DFT (PBE) run on MgIn3 [Pm-3m, No. 221] finished: crystal density = 6.03 g/cm3, energy above the convex hull of competing phases = 2 meV/atom, cohesive energy = 2.16 eV atom⁻¹, N(E_F) = 0.35 per eV per atom
r2SCAN meta-GGA run on YAlC [Cmcm] finished: crystal density = 3.95 g/cm3, energy above the convex hull of competing phases = 178 meV/atom, cohesive energy = 5.44 eV atom⁻¹, N(E_F) = 0.19 per eV per atom
DFT (PBE) run on ThMnCuGe2 [P42/mmc, No. 131] finished: crystal density = 9.07 g/cm3, energy above the convex hull of competing phases = 9 meV/atom, cohesive energy = 4.70 eV atom⁻¹, N(E_F) = 0.41 per eV per atom
r2SCAN meta-GGA run on NaGeTaO5 [C2/c, No. 15] finished: crystal density = 5.76 g/cm3, energy above the convex hull of competing phases = -10 meV/atom, cohesive energy = 5.89 eV atom⁻¹
r2SCAN+D4 run on (SeOCl2)2(Cl2) [P-1, No. 2] finished: crystal density = 2.61 g/cm3, energy above the convex hull of competing phases = 17 meV/atom
r2SCAN meta-GGA run on Na2Mn2Si2O7 [C2, No. 5] finished: crystal density = 3.11 g/cm3, energy above the convex hull of competing phases = 8 meV/atom, cohesive energy = 5.38 eV atom⁻¹
r2SCAN meta-GGA run on U3As2N3 [P3m1] finished: crystal density = 10.91 g/cm3, cohesive energy = 5.90 eV atom⁻¹, N(E_F) = 0.61 per eV per atom
r2SCAN meta-GGA run on BaMg(OH)4 [P4/nmm, No. 129] finished: crystal density = 2.76 g/cm3, energy above the convex hull of competing phases = 184 meV/atom, cohesive energy = 4.17 eV atom⁻¹